Formula; Symmetry; System; Method; avg. surface energy γs [J/m^2]; Mean surface stress (fxx + fyy)/2 (tension positive) [N/m]
Zr5AlSn3(0001) surface; No. 193; Zr3Sn3-terminated, with Zr2Al beneath and, on the other side, Zr2Al-terminated, with Zr3Sn3 beneath; DFT (r2SCAN); 1.73; 1.5